Q: What does DFT (r2SCAN) give for C15 Rh<sub>2</sub>Ca (element: H)?
A: The avg. E<sub>bind</sub> of H inserted into the host is 0.38 eV.

Q: What does DFT (r2SCAN) give for InAg<sub>2</sub>Sr<sub>2</sub> (P4/mbm, No. 127) (element: H)?
A: The avg. E<sub>bind</sub> of H inserted into the host is 0.24 eV.